Simulation summary

compound, case, method, shortest bond from adsorbate C to surface Ru [Å]
"CO adsorbed on Ru(0001), with a full layer of H in fcc hollows", "coverage 0.99 per nm², intact", rev-vdW-DF2, 1.86